Calculated properties

Task: estimate the G0W0@r2SCAN result for ordered HgGe₀.₅Si₀.₅P₂ (I4̄) (start: r²SCAN).
Answer: smallest direct quasiparticle gap from G0W0 on top of r2SCAN 1.45 eV and lowest direct bandgap relative to the fundamental bandgap (one-shot GW from r2SCAN) 0.00 eV